Formula  System  Theory  Remark  Cl 2p3/2 CLS in the initial-state approximation, relative to Cl bonded to Si in isolated SiHCl3 molecules [eV]
clean hexagonal La2O3(0001)  Cl atom (bonded to 2 La of the surface) of reacted SiHCl3 (split into Cl2HSi (on La and O) and Cl (on La)), coverage 0.83 per nm²  r2SCAN ΔSCF on r2SCAN+rVV10 geometries  not checked against measurements; other products may be lower  -2.58